Computed values

Within r2SCAN on HSE06 geometries, the S–Sb complex (S_Si–Sb_Si) in diamond cubic Si (charge 0, spin 1/2, about C3v symmetry, nucleus: Sb with 3 Si at 2.54 Å, part of the defect, 3.87 Å from the atom with the most spin) (remark: the cell is far too small for this state) is found to have a ¹²¹Sb NQCC of 233 MHz and a Voronoi spin population of the atom of 0.007 electrons.